{"compound": "ordered PbSe0.4Te0.6", "space_group": "Fmmm", "system": "In at the Pb position (next to 5 Se and 1 Te), 1 out of 15", "method": "r²SCAN", "substitutional energy [eV]": 0.61}
{"compound": "delafossite ScCuO2", "space_group": "R-3m", "system": "Ti at the Sc position, 1 out of 13", "method": "r²SCAN", "remark": "doubtful: the run may have ended in a false, metastable or unconverged electronic or spin state", "largest single-site spin moment (m_max) [μ_B]": 0.701}
{"compound": "GaAlP2", "space_group": "C2", "system": "Mg substituting for Al (site 2 of 4), 1 in 8", "method": "M06-SX", "remark": "doubtful", "net μ_spin per cell [μ_B]": 0.258, "largest single-site spin moment (m_max) [μ_B]": 0.052}
{"compound": "Zr3NbC2N2(11-20)", "space_group": "P-6m2", "system": "d_slab = 6.3 Å", "method": "PET-OMat-S (machine-learned potential)", "E_surf [J/m²]": 2.42}
{"compound": "Mg2PdAl(11-20)", "space_group": "P6_3/mmc", "system": "d_slab = 10.9 Å", "method": "GGA-PBEsol", "work function [eV]": 4.24}
{"compound": "V2AlC MAX phase", "space_group": "P6_3/mmc", "system": "Bi at the vanadium position, 1 out of 16", "method": "r²SCAN", "average DOS within approximately ±0.4 eV of the Fermi level [states/eV per atom]": 0.578}
{"compound": "Cs2GeBr3Cl2I", "space_group": "Cm", "method": "LDA", "remark": "doubtful: it includes the strain energy of another functional's geometry", "Cs2GeCl5I–Cs2GeBr5I mixing energy (I4mm endmembers as reference) [meV per atom]": 4.453}
{"compound": "Pb7S5Se2(010)", "space_group": "P-1", "system": "d_slab = 8.5 Å", "method": "WC", "E_vac − E_CBM [eV]": 3.78}
{"compound": "La14YAl", "space_group": "P4/mmm", "system": "neutral La vacancy defect (site 1 of 5), supercell of 32 atoms", "method": "HSE", "average DOS within approximately ±0.4 eV of the Fermi level [states/eV per atom]": 1.191}
{"compound": "ZrTi2Sn2Se10", "space_group": "C2/m", "system": "sheet, 1 layer", "method": "LDA", "ionization potential [eV]": 5.73}
{"compound": "CuAuSn(110)", "space_group": "F-43m", "system": "d_slab = 4.3 Å", "method": "HSEsol", "work function [eV]": 4.33}
{"compound": "alpha-quartz GeO2(10-11)", "system": "d_slab = 6.9 Å", "method": "MACE-MPA-0 (machine-learned potential)", "E_surf [J/m²]": 1.11}